DFT results

Crystal, Space group, Theory, Result
Ni2Ge(BO3)2, R-3, r2SCAN+U+rVV10, electric field gradient (EFG) Vzz at oxygen nuclei -6.12 ×10²¹ V/m²; asymmetry parameter of the electric field gradient at O 0.87; modulus of the oxygen nuclear quadrupole coupling e²Qq/h 3.79 MHz; highest ν_NQR(O) 1.02 MHz
RuFr₂Br₆, "Fm3̄m, #225", r2SCAN+rVV10, electric field gradient (EFG) Vzz at francium nuclei -2.93 ×10²¹ V/m²; asymmetry parameter of the electric field gradient at Fr 0.00; electric field gradient (EFG) Vzz at ruthenium nuclei -20.1 ×10²¹ V/m²; asymmetry parameter of the electric field gradient at Ru 0.00; modulus of the ruthenium nuclear quadrupole coupling e²Qq/h 223 MHz; highest ν_NQR(Ru) 66.9 MHz
PbFCl-type CaHCl, -, DFT-r2SCAN, electric field gradient (EFG) Vzz at calcium nuclei 0.98 ×10²¹ V/m²; asymmetry parameter of the electric field gradient at Ca 0.00; modulus of the calcium nuclear quadrupole coupling e²Qq/h 0.963 MHz; highest ν_NQR(Ca) 0.206 MHz; electric field gradient (EFG) Vzz at hydrogen nuclei 0.02 ×10²¹ V/m²; asymmetry parameter of the electric field gradient at H 0.00
ZnPdNiSr, "R3m, #160", DFT-r2SCAN, electric field gradient (EFG) Vzz at zinc nuclei 7.95 ×10²¹ V/m²; asymmetry parameter of the electric field gradient at Zn 0.00; modulus of the zinc nuclear quadrupole coupling e²Qq/h 23.4 MHz; highest ν_NQR(Zn) 7.03 MHz